Computed values

Crystal	Symmetry	Case	experimental value	Functional	Result
Co16Si15Bi	Fm-3m	-	-	DFT-r2SCAN	calculated density 7.37 g/cm3; formation energy ΔEcp relative to the most competing phases 281 meV atom⁻¹; E_coh per atom 4.79 eV atom⁻¹; electronic density of states at the Fermi level N(EF) 0.46 per eV per atom
Nd2Ga2Sb	R-3m	-	-	DFT-r2SCAN	calculated density 6.90 g/cm3; formation energy ΔEcp relative to the most competing phases 45 meV atom⁻¹; electronic density of states at the Fermi level N(EF) 0.40 per eV per atom
Hf3Ga3C5	P6_3/mmc	-	-	DFT-r2SCAN	calculated density 9.91 g/cm3; formation energy ΔEcp relative to the most competing phases 217 meV atom⁻¹; E_coh per atom 6.35 eV atom⁻¹; electronic density of states at the Fermi level N(EF) 0.08 per eV per atom
Mn2FeAl3	C2/m	no spin	-	DFT-r2SCAN	calculated density 5.65 g/cm3; E_coh per atom 3.61 eV atom⁻¹; electronic density of states at the Fermi level N(EF) 0.609 per eV per atom
KV3O7	Pmmn	-	-	r2SCAN+U	calculated density 3.08 g/cm3; formation energy ΔEcp relative to the most competing phases 40 meV atom⁻¹
GaTaF6	C2/c	no spin	-	DFT-r2SCAN	calculated density 4.37 g/cm3; E_coh per atom 5.07 eV atom⁻¹
Cd3PCl3	P-3m1	-	Cd3PCl3 (trigonal, P-3): density 4.4 g/cm³ (powder, measured density)	r2SCAN+rVV10	calculated density 4.40 g/cm3; formation energy ΔEcp relative to the most competing phases 4 meV atom⁻¹; E_coh per atom 2.61 eV atom⁻¹
CuGa2Te4	I-42m	-	-	DFT-r2SCAN	calculated density 5.75 g/cm3; formation energy ΔEcp relative to the most competing phases 40 meV atom⁻¹; E_coh per atom 2.97 eV atom⁻¹; electronic density of states at the Fermi level N(EF) 0.50 per eV per atom
InOsO4	P2_1/c	-	-	DFT-r2SCAN	calculated density 8.64 g/cm3; formation energy ΔEcp relative to the most competing phases 1 meV atom⁻¹; E_coh per atom 5.05 eV atom⁻¹
Hf2AlN MAX phase	-	-	-	DFT (LDA)	calculated density 10.98 g/cm3; formation energy ΔEcp relative to the most competing phases 6 meV atom⁻¹; electronic density of states at the Fermi level N(EF) 0.33 per eV per atom
Na4NpSe5	I4/m	-	-	DFT-r2SCAN	calculated density 4.75 g/cm3; formation energy ΔEcp relative to the most competing phases 104 meV atom⁻¹; E_coh per atom 3.39 eV atom⁻¹
VOBr	Pmmn	-	density 4.53 g/cm³ (X-ray density)	r2SCAN+rVV10	calculated density 4.54 g/cm3; formation energy ΔEcp relative to the most competing phases 17 meV atom⁻¹; E_coh per atom 5.09 eV atom⁻¹
Fe2CoB2	Cmmm	-	-	DFT-r2SCAN	calculated density 7.19 g/cm3; formation energy ΔEcp relative to the most competing phases 81 meV atom⁻¹; E_coh per atom 5.46 eV atom⁻¹; electronic density of states at the Fermi level N(EF) 0.62 per eV per atom
Nd2Co13Ru4	R3m	-	-	DFT-r2SCAN	calculated density 9.13 g/cm3; formation energy ΔEcp relative to the most competing phases 105 meV atom⁻¹; electronic density of states at the Fermi level N(EF) 0.86 per eV per atom
La2SbN	P4/nmm	-	-	DFT-r2SCAN	calculated density 6.31 g/cm3; formation energy ΔEcp relative to the most competing phases -37 meV atom⁻¹; E_coh per atom 5.39 eV atom⁻¹; electronic density of states at the Fermi level N(EF) 0.04 per eV per atom
YMoB4	Pbam	-	-	DFT-r2SCAN	calculated density 5.96 g/cm3; formation energy ΔEcp relative to the most competing phases -41 meV atom⁻¹; E_coh per atom 6.43 eV atom⁻¹
ZrBe	Pm-3m	-	-	DFT-r2SCAN	calculated density 5.26 g/cm3; E_coh per atom 4.87 eV atom⁻¹; electronic density of states at the Fermi level N(EF) 0.152 per eV per atom
ErMoF6	Fm-3m	-	-	r2SCAN+U	calculated density 4.23 g/cm3; formation energy ΔEcp relative to the most competing phases 50 meV atom⁻¹
PbMgCdO4	Imma	-	-	DFT-r2SCAN	calculated density 7.20 g/cm3; formation energy ΔEcp relative to the most competing phases 2 meV atom⁻¹; E_coh per atom 4.07 eV atom⁻¹
4H-ZnS	-	-	ZnS (phase not stated): density 4.06 g/cm³ (298 K), cohesive energy 145.8 kcal/mol	DFT-r2SCAN	calculated density 4.13 g/cm3; formation energy ΔEcp relative to the most competing phases -599 meV atom⁻¹; E_coh per atom 3.18 eV atom⁻¹
BaGa2GeS6	P1	-	BaGa2GeS6 (trigonal, R3): density 3.902 g/cm³ (calculated from lattice parameters, X-ray)	DFT-r2SCAN	calculated density 3.78 g/cm3; formation energy ΔEcp relative to the most competing phases 10 meV atom⁻¹; E_coh per atom 4.03 eV atom⁻¹
Co3In2O8	C2/m	-	-	r2SCAN+U	calculated density 6.55 g/cm3; formation energy ΔEcp relative to the most competing phases 55 meV atom⁻¹; electronic density of states at the Fermi level N(EF) 0.21 per eV per atom
TmZrNi8As4	Cmmm	-	-	DFT-r2SCAN	calculated density 9.13 g/cm3; electronic density of states at the Fermi level N(EF) 0.74 per eV per atom
BiO2	C2/c	-	-	optB86b-vdW	calculated density 9.30 g/cm3; formation energy ΔEcp relative to the most competing phases 17 meV atom⁻¹
Nb3SI3Br4	P3m1	-	-	rev-vdW-DF2	calculated density 5.51 g/cm3; formation energy ΔEcp relative to the most competing phases 12 meV atom⁻¹
La17BiSc6O36	P1	-	-	DFT-HSE06	calculated density 5.77 g/cm3; formation energy ΔEcp relative to the most competing phases 40 meV atom⁻¹
MgTiPt2	P4/mmm	-	-	r2SCAN+rVV10	calculated density 12.55 g/cm3; formation energy ΔEcp relative to the most competing phases -16 meV atom⁻¹; E_coh per atom 5.67 eV atom⁻¹; electronic density of states at the Fermi level N(EF) 0.35 per eV per atom
Pb16Tm7LuSb8O48	C2	-	-	r2SCANh	calculated density 9.49 g/cm3; formation energy ΔEcp relative to the most competing phases 23 meV atom⁻¹
TiTa3C4	Pm-3m	-	-	DFT-PBEsol	calculated density 12.38 g/cm3; formation energy ΔEcp relative to the most competing phases 2 meV atom⁻¹; electronic density of states at the Fermi level N(EF) 0.30 per eV per atom
ZrIrBe	Pmma	-	-	DFT-r2SCAN	calculated density 11.20 g/cm3; formation energy ΔEcp relative to the most competing phases 35 meV atom⁻¹; E_coh per atom 6.34 eV atom⁻¹; electronic density of states at the Fermi level N(EF) 0.49 per eV per atom
ZrCoSi	Pnma	-	-	DFT-r2SCAN	calculated density 6.68 g/cm3; formation energy ΔEcp relative to the most competing phases -37 meV atom⁻¹; E_coh per atom 5.83 eV atom⁻¹; electronic density of states at the Fermi level N(EF) 0.45 per eV per atom
Ca2HgN2	I4/mmm	-	-	DFT-r2SCAN	calculated density 6.00 g/cm3; formation energy ΔEcp relative to the most competing phases 44 meV atom⁻¹; E_coh per atom 3.52 eV atom⁻¹